Calculated properties

Calculations on monoclinic Lu2O3 (C2/m) with PBE yield a shortest Lu–X distance (X any atom) of 2.166 Å.